Computed values

Pt2TiS2Se4 (No. 156), biaxially strained by -0.5% in the (0001) plane by r2SCAN+D3(BJ) → lattice constant a 3.601 Å, lattice constant c 16.55 Å, density 7.307 g/cm³, mean distance to the nearest neighbour 2.469 Å, shortest distance from Ti to its first shell of neighbours 2.442 Å, longest distance from Ti to its first shell of neighbours 2.586 Å
Cu4SrSb2 (No. 166) by TM (remark: doubtful: the cell isn't fully relaxed) → calculated band gap 0.00 eV
silicon dioxide (No. 122) by Tersoff (force field) → energy relative to the C2221 structure -25.22 meV/atom
LaYAgZn (F-43m) by r2SCAN meta-GGA → resistivity at 300 K 47.9 μΩ cm